{"formula": "Mn8InSn3S16", "sg": "Pmmm", "xc": "r²SCAN", "max. atomic moment [μB]": 4.30, "magnetization [T]": 0.00, "absolute spin polarisation at the Fermi level [%]": 0.00, "FM stabilisation energy against the most favourable competing order [meV per magnetic atom]": -34}
{"formula": "Co3TiO8", "sg": "P21/c", "xc": "r²SCAN", "remark": "the magnetic order is undecided", "max. atomic moment [μB]": 0.59, "magnetization [T]": 0.32, "absolute spin polarisation at the Fermi level [%]": 100, "FM stabilisation energy against the most favourable competing order [meV per magnetic atom]": 2}
{"formula": "Ca₂Fe₃Sb(PO₄)₆", "sg": "R3", "xc": "r²SCAN+U", "max. atomic moment [μB]": 4.07, "magnetization [T]": 0.13, "FM stabilisation energy against the most favourable competing order [meV per magnetic atom]": -14}
{"formula": "Pt2VO6", "sg": "C2/m", "xc": "r²SCAN+U", "remark": "the magnetic order is undecided", "max. atomic moment [μB]": 0.89, "magnetization [T]": 0.02, "FM stabilisation energy against the most favourable competing order [meV per magnetic atom]": -2}
{"formula": "ScMo₂O₆", "sg": "P2₁", "xc": "r²SCAN+U", "max. atomic moment [μB]": 1.05, "magnetization [T]": 0.00}
{"formula": "Ti4V4Fe15Si9", "sg": "F-43m", "xc": "r²SCAN", "remark": "the magnetic order is undecided", "max. atomic moment [μB]": 1.49, "magnetization [T]": 0.03, "absolute spin polarisation at the Fermi level [%]": 2}
{"formula": "Sc₂C", "sg": "P-3m1", "xc": "r²SCAN", "max. atomic moment [μB]": 0.10, "magnetization [T]": 0.00, "absolute spin polarisation at the Fermi level [%]": 0.00, "FM stabilisation energy against the most favourable competing order [meV per magnetic atom]": -26}
{"formula": "pyroxmangite (MnSiO₃)", "xc": "r²SCAN+U", "remark": "the magnetic order is undecided", "max. atomic moment [μB]": 4.26, "magnetization [T]": 0.00, "FM stabilisation energy against the most favourable competing order [meV per magnetic atom]": -7}
{"formula": "O1-CoO₂", "sg": "P-3m1", "xc": "r²SCAN", "remark": "the magnetic order is undecided", "max. atomic moment [μB]": 0.86, "magnetization [T]": 0.00}
{"formula": "Fe₆Co", "sg": "R-3m", "xc": "r²SCAN", "max. atomic moment [μB]": 2.88, "magnetization [T]": 2.53, "absolute spin polarisation at the Fermi level [%]": 60, "FM stabilisation energy against the most favourable competing order [meV per magnetic atom]": 160}
{"formula": "KTiAs", "sg": "P4/nmm", "xc": "r²SCAN+rVV10", "remark": "the magnetic order is undecided", "max. atomic moment [μB]": 1.34, "magnetization [T]": 0.30, "absolute spin polarisation at the Fermi level [%]": 22, "FM stabilisation energy against the most favourable competing order [meV per magnetic atom]": 0.0}
{"formula": "Co2FeAu3O6", "sg": "C2/m", "xc": "r²SCAN+U", "max. atomic moment [μB]": 3.98, "magnetization [T]": 0.00, "FM stabilisation energy against the most favourable competing order [meV per magnetic atom]": -7}